DFT results

Task: estimate the HSE06 result for orthorhombic silver fluoride (AgF) in Cmcm.
Answer: calculated minimum direct energy gap 2.10 eV
Experiment gives AgF (Fm-3m) a smallest direct gap of 4.63 eV (single crystal, direct transition at zone centre).

Q: What does r2SCAN+rVV10 give for orthorhombic Zn3Li2NaP3 in Imm2?
A: The ΔHf is -0.5 eV atom⁻¹.

Q: What does HSE06 give for monoclinic rubidium germanium bromide (RbGeBr3) in Cc?
A: The calculated minimum direct energy gap is 2.02 eV.

Q: What does the Bethe-Salpeter equation (on r2SCAN's bands) give for orthorhombic Na2Ge3O7 in Cmc2_1 (gap: G0W0)?
A: The lowest singlet exciton binding energy from the Bethe–Salpeter equation is 0.910 eV, the energy separation from S1 to the first bright excitonic state is 0.000 meV, the offset above S1 of the lowest singlet exciton that is not optically dark is 0.000 meV, the total oscillator strength of the first bright excitonic transition is 0.50 per nm³, the lowest bright exciton oscillator strength for optimally polarised light is 1.5 per nm³ and the ΔEST is 247.6 meV.